First-principles data

DFT-HSE06 predicts that monoclinic Rb2SnMg2Te4 (C2/m, no. 12) (remark: without LO-TO splitting) has a highest-frequency Γ mode without LO–TO splitting of 293 cm⁻¹.

DFT-r2SCAN predicts that rhombohedral Sc2SbSe (R-3m, no. 166) (remark: without LO-TO splitting) has a highest-frequency Γ mode without LO–TO splitting of 232 cm⁻¹.

DFT-r2SCAN predicts that monoclinic Si4Ge3Sn (Pm, no. 6) (remark: without LO-TO splitting) has a highest-frequency Γ mode without LO–TO splitting of 478 cm⁻¹.

EAM (force field) gives cubic ZrPtNi4 (F-43m, no. 216) (at 2.5 GPa) (remark: without LO-TO splitting) a highest-frequency Γ mode without LO–TO splitting of 423 cm⁻¹.

DFT-PBEsol gives MnPt7 (Fm-3m) (remark: not the ground state; without LO-TO splitting) a highest-frequency Γ mode without LO–TO splitting of 207 cm⁻¹.

DFT-PBEsol gives hexagonal AuZn5 (P-62m, no. 189) (at 2.5 GPa) (remark: without LO-TO splitting) a highest-frequency Γ mode without LO–TO splitting of 216 cm⁻¹.

DFT-r2SCAN gives rhombohedral InGa2B2P5 (R3m, no. 160) (at 1.5 GPa) (remark: without LO-TO splitting) a highest-frequency Γ mode without LO–TO splitting of 741 cm⁻¹.

MACE-MPA-0 (machine-learned potential) predicts that Ga2Te5 (I4/m) (remark: without LO-TO splitting) has a highest-frequency Γ mode without LO–TO splitting of 205 cm⁻¹.